DFT results

Compound & Symmetry & Theory & Result \\
\hline
Y5In2O2 & Imma, orthorhombic & r2SCAN & CIELAB lightness L* 73; a* (CIELAB colour) 1; color parameter b* 3; chroma C* 4 \\
ordered W0.5Mo0.5F3 & R-3, rhombohedral & r²SCAN+U & compression modulus 26 GPa \\
NiGaCrO4 & Imma, orthorhombic & r²SCAN+U & magnetic moment 0.00 Bohr magnetons per atom \\
Sn2Ge2O7 & P-1, triclinic & r2SCAN & elastic constant C45 -5.2 GPa; elastic constant C46 -4.0 GPa; elastic constant C56 -0.6 GPa \\
NbPd2Au2 & C2/m & r2SCAN & formation energy -0.32 eV atom⁻¹ \\
Mg8Ru & I4/mmm, tetragonal & r2SCAN & elastic constant C11 65.1 GPa; elastic constant C12 29.3 GPa; elastic constant C13 42.6 GPa; elastic constant C33 80.7 GPa; elastic constant C44 58.9 GPa; elastic constant C66 48.3 GPa \\
ScPd2Cu & P4/mmm & r2SCAN & average QTAIM charge of Sc 1.64 e; average QTAIM charge of Pd -0.75 e; average QTAIM charge of Cu -0.14 e \\
Ag2SiTeS4 & P1 & r²SCAN+rVV10 & calculated lowest direct bandgap 1.45 eV; calculated band gap in the presence of spin-orbit coupling 1.27 eV \\
Y8Cu2S & C2/m, monoclinic & r2SCAN & magnetic moment 0.00 Bohr magnetons per atom \\
Ni2P5O15 & P2/c & r²SCAN+U & formation energy -2.10 eV atom⁻¹ \\
BaInCrF6 & P3m1, trigonal & r²SCAN+U & in-plane (ab) hole effective mass 2.1 m_0; mh* (∥ c) 3.6 m_0 \\
ScW2Mn9 & C2 & r2SCAN & N_3d(EF) of Sc in states/(eV·Sc atom) 0.50; N_5d(EF) of W in states/(eV·W atom) 0.85; N_3d(EF) of Mn in states/(eV·Mn atom) 0.56 \\
Y2RuRhAl & Imm2 & r2SCAN & mean Y Bader volume 15.7 Å3; mean Ru Bader volume 29.3 Å3; mean Rh Bader volume 28.1 Å3; mean Al Bader volume 11.2 Å3 \\
cobalt orthovanadate & Cmc2_1, orthorhombic & r²SCAN+U & mean Co Bader volume 8.8 Å3; mean V Bader volume 7.5 Å3; mean O Bader volume 12.8 Å3 \\
La3Ir3Si2 & Pnma, orthorhombic & r2SCAN & worst-axis ρ0λ 77.4 ×10⁻¹⁶ Ω m² \\
PtPS & Pbcn, orthorhombic & HSE06 & calculated lowest direct bandgap 2.66 eV; calculated band gap in the presence of spin-orbit coupling 2.38 eV; calculated lowest direct energy gap with spin–orbit effects 2.58 eV \\
Sr3Mg3Zn8 & Immm, orthorhombic & r2SCAN & plasma energy 3.84 eV; root-mean-square Fermi velocity 5.25 ×10⁵ m/s; ρ·λ 19.4 ×10⁻¹⁶ Ω m²; ωp,min 3.43 eV; largest intraband plasma frequency 4.42 eV; ρλ along the most favorable axis 14.9 ×10⁻¹⁶ Ω m² \\
Li2CuPuCl8 & P-1, triclinic & r²SCAN+rVV10 shifted to the HSE06 gap & refractive index at 589 nm in a direction 45° from the a axis 1.89; principal refractive index at 589 nm (axis inclined 37° to c) 2.08; refractive index at 589 nm in a direction 41° from the b axis 2.18 \\
C2H2BNF4 & P2_1, monoclinic & r²SCAN+rVV10 & effective mass of electrons 13.00 m_0 \\
KCuF6 & R-3m & r²SCAN shifted to the HSE06 gap & calculated absorption edge offset above Eg 0.21 eV; absorption threshold for vertical transitions at α = 10 μm⁻¹ 2.99 eV; direct optical absorption coefficient α at λ = 589 nm 0.00 per μm; limiting efficiency of a 0.5-micrometre-thick solar cell based on the direct absorption spectrum 7.7 % \\
SnH5C2PO3 & Cc, monoclinic & r²SCAN+rVV10 shifted to the HSE06 gap & absorption threshold for vertical transitions at α = 1 μm⁻¹ 5.62 eV; calculated absorption edge offset above Eg 0.54 eV; absorption threshold for vertical transitions at α = 10 μm⁻¹ 5.67 eV; direct optical absorption coefficient α at λ = 589 nm 0.00 per μm; limiting efficiency of a 0.5-micrometre-thick solar cell based on the direct absorption spectrum 0.0 % \\
BaCaPt2As2 & P-3m1, trigonal & r2SCAN & real relative permittivity (n² − k²) at 633 nm -4.9; dielectric loss factor ε″ at 633 nm wavelength 6.3 \\
Pd2HfIn & Fm-3m & r2SCAN & n(In 5p) per atom summed over filled states 2.5; occupied In 5p band centre relative to EF -3.21 eV \\
LiTl2AgSe4 & I-4, tetragonal & r²SCAN+rVV10 & in-plane (ab) hole effective mass 0.81 m_0; mh* (∥ c) 0.90 m_0 \\
BaSn2F6 & C2/c, monoclinic & r²SCAN shifted to the HSE06 gap & nb(589 nm) 1.72; principal refractive index at 589 nm (axis inclined 7° to c) 1.75; refractive index nearly perpendicular to (100) at a wavelength of 589 nm 1.78 \\
BiMg2ZrO6 & R3, rhombohedral & HSE06 & maximum magnitude of the atomic-sphere moment μ(O) 0.19 μ_B; maximum magnitude of the atomic-sphere moment μ(Bi) 0.12 μ_B \\
Pd3AgAu12 & P4/mmm, tetragonal & r2SCAN & reflectivity for light of wavelength 450 nm 55 %; reflectivity for light of wavelength 550 nm 55 %; reflectivity for light of wavelength 633 nm 60 %; reflectivity for light of wavelength 650 nm 62 % \\
La2GeWO8 & I-4 & r2SCAN & n(Ge 4p) per atom summed over filled states 1.0; DOS-weighted average of E − E_VBM over occupied Ge 4p states -3.05 eV; n(W 5d) per atom summed over filled states 3.1; DOS-weighted average of E − E_VBM over occupied W 5d states -4.77 eV; n(O 2p) per atom summed over filled states 4.8; DOS-weighted average of E − E_VBM over occupied O 2p states -2.29 eV \\
C10H13NO2S & P-1, triclinic & r²SCAN+rVV10 & average QTAIM charge of C -0.01 e; average QTAIM charge of H 0.09 e; average QTAIM charge of O -1.39 e; average QTAIM charge of N -1.41 e; average QTAIM charge of S 3.17 e \\
Pd4CuIn & C2/m, monoclinic & r2SCAN & avg. Im ε_inter for λ from 800 to 2500 nm 24 \\
Ca3PtIn3Si2 & P-62m, hexagonal & r2SCAN & compression modulus 69 GPa \\
Sc2HfRu3 & P-3m1 & r2SCAN & average QTAIM charge of Sc 1.50 e; average QTAIM charge of Hf 1.48 e; average QTAIM charge of Ru -1.49 e \\